Calculated properties

When a neutral Ta vacancy in TaNbN2 (P-6m2) (32-atom cell) is calculated with PBEsol, the density of electronic states g(E) within roughly 0.4 eV on either side of the Fermi level is 0.247 states/eV per atom.
We ran rev-vdW-DF2 on germanium-site indium (site 5 of 7) in trigonal CGe$_{7}$ (P3m1, #156) (1 in every 28 substituted) and found that its density of electronic states g(E) within roughly 0.4 eV on either side of the Fermi level is 0.161 states/eV per atom.
We ran PBE on triclinic hafnium zirconium nitride (HfZr$_{5}$N$_{6}$) (P-1, #2) and found that its density of electronic states g(E) within roughly 0.4 eV on either side of the Fermi level is 0.316 states/eV per atom.
We ran r2SCAN+D3(BJ) on the neutral carbon self-interstitial in monoclinic C$_{2}$N$_{3}$Nb$_{5}$ (Cm, #8) (30-site supercell) and found that its density of electronic states g(E) within roughly 0.4 eV on either side of the Fermi level is 0.258 states/eV per atom.